Computed values

r²SCAN shifted to the HSE06 gap predicts that CsIn(CO3)2 [R-3] has a real part of the refractive index at 589 nm with the electric field perpendicular to c of 1.69 and an index of refraction for c-polarized light (589 nm) of 1.53.

DFT (r2SCAN) predicts that tetragonal hafnium zirconium niobium nitride HfZr2NbN [P4/mmm, tetragonal] has an unscreened intraband plasma energy of 4.65 eV, a lowest principal unscreened plasma frequency of 4.59 eV, a lowest-energy plasmon of 12.92 eV, a −Re(ε)/Im(ε) at a wavelength of 633 nm of 0.13, an opaque-surface solar absorptance α_sol of 41 % and a visible light transmittance of a 10 nm film of 24 %.

DFT (r2SCAN) gives V2PdN [Pmmn] a G of 98.4 GPa, a Young's modulus of elasticity of 255 GPa, a ν of 0.30, a density of 7.99 g cm⁻³, a bulk modulus of elasticity of 209 GPa and an elastic anisotropy (universal index) of 0.60.

hybrid DFT (HSE06) predicts that trigonal Mg2O8P2Sr [P-3, trigonal] has a calculated minimum direct energy gap of 6.69 eV and a calculated band-gap energy (incl. SOC) of 6.69 eV.

DFT (r2SCAN) gives monoclinic lithium calcium indium oxide LiCa2InO4 [P2/m, monoclinic] a me* (DOS) of 0.37 m_0, a conduction band effective density of states Nc at 300 K of 5.8e+18 cm^-3, an energy separation to the next conduction band of 1.96 eV, a hole eff. mass of 2.5 m_0, a hole density-of-states effective mass of 7.9 m_0 and a NV (300 K) of 5.5e+20 cm^-3.

DFT (r2SCAN) gives cubic ScAuZn2 intermetallic [F-43m, cubic] (remark: metallic, and in good metals electrons carry most of the heat) a Pugh's ratio B/G of 4.22, a longitudinal sound velocity vL of 3.90 km/s, a transverse acoustic velocity of 1.66 km/s, a Debye velocity of 1.87 km/s, a Debye temperature θD of 219 K and a glass limit of κ_lat of 0.62 W/(m K).

r²SCAN+rVV10 gives triclinic CuC10N4H4S4Cl2 [P-1, triclinic] a Pugh's ratio B/G of 1.95, a longitudinal sound velocity vL of 3.78 km/s, a transverse acoustic velocity of 2.09 km/s, a Debye velocity of 2.32 km/s, a Debye temperature θD of 292 K and a glass limit of κ_lat of 0.79 W/(m K).

DFT (r2SCAN) predicts that monoclinic calcium rhodium silicide Ca2Rh2Si [C2/c, monoclinic] has a 46 component of the elastic stiffness tensor in Voigt notation of 4.5 GPa.

r²SCAN+rVV10 predicts that orthorhombic francium palladium arsenide Fr2PdAs2 [Cmcm, orthorhombic] has a me* (DOS) of 1.8 m_0, a conduction band effective density of states Nc at 300 K of 6.2e+19 cm^-3, an energy separation to the next conduction band of 0.09 eV, a hole eff. mass of 1.2 m_0, a hole density-of-states effective mass of 2.8 m_0 and a NV (300 K) of 1.2e+20 cm^-3.

DFT (r2SCAN) predicts that rhombohedral OS3Sc8 [R-3m, rhombohedral] has a ⟨V_Bader⟩(Sc) of 17.9 Å³, a ⟨V_Bader⟩(O) of 13.3 Å³ and a ⟨V_Bader⟩(S) of 25.6 Å³.

DFT (r2SCAN) predicts that tetragonal ScRu2Ga intermetallic [P4/mmm, tetragonal] has a wavelength of the reflectance dip of 560 nm and a R_min at the reflectivity dip of 42 %.

DFT (r2SCAN) gives RbSrF3 [P4/mbm] a Rb 4p electron count per atom (filled states) of 6.0, an occupied Rb 4p band centre relative to the VBM of -7.20 eV, a F 2p electron count per atom (filled states) of 5.8 and an occupied F 2p band centre relative to the VBM of -0.49 eV.